crystal, case, functional, remark, result
oxidative addition reaction Ni(CO)₃ + SiHCl₃ → NiH(SiCl₃)(CO)₃ in the gas phase, -, ωB97X-D3(BJ), the bond is only partly broken in the product, d(Si–H) of the broken bond in the product 1.65 angstrom; MBO of the broken Si–H bond in the product 0.55; Ni-Si distance in the product (new bond) 2.28 angstrom; Mayer bond order of the product's new nickel–silicon bond 0.62; Ni-H distance in the product (new bond) 1.54 angstrom; Mayer bond order of the product's new nickel–hydrogen bond 0.42
the transition state of the gas-phase ligand exchange SiH2I2 + Ga(CH3)3 → SiHI2CH3 + GaH(CH3)2, singlet path, ωB97X-D3(BJ), -, r_Si–H (breaking bond) 1.57 angstrom; breaking-bond Si-H MBO 0.57; r_Ga–C (breaking bond) 2.14 angstrom; breaking-bond Ga-C MBO 0.56; Si···C separation in the nascent bond 2.25 angstrom; Si–C Mayer bond order (forming bond) 0.59
initial complex formed between IrCl₃ and SiH₂Cl₂ in the gas phase before the oxidative-addition step that yields IrH(SiHCl₂)Cl₃, on the triplet surface, ωB97X-D3(BJ), -, silicon–hydrogen distance for the bond that the reaction cleaves 1.46 angstrom; Mayer bond index of the Si-H bond that the reaction cleaves 0.95; Ir–Si distance (bond formed in the reaction) 3.64 angstrom; Mayer bond order of the new Ir–Si bond made by the reaction 0.00; Ir–H distance (bond formed in the reaction) 3.94 angstrom; Mayer bond order of the new Ir–H bond made by the reaction 0.00